Calculated properties

| Compound | System | Functional | Remark | Energy change on moving Al from the slab center to the given site (negative if downhill) [eV per Al] |
|---|---|---|---|---|
| freestanding (101)-oriented tetragonal ZrO₂ (P42/nmc) thin film with a thickness of 6 cation layers | indexed on a 3.6 × 3.6 × 5.2 Å cell, with 2 H2O taken up on each face, doped with 1 Al for Zr and 1 interstitial H per 45 Å² cell, dopants in the second cation layer | r2SCAN on r2SCAN+rVV10 geometries | the same calculation in r2SCAN+rVV10 missed its lab check; the doped film is only metastable with the dopants in the middle | -0.552 |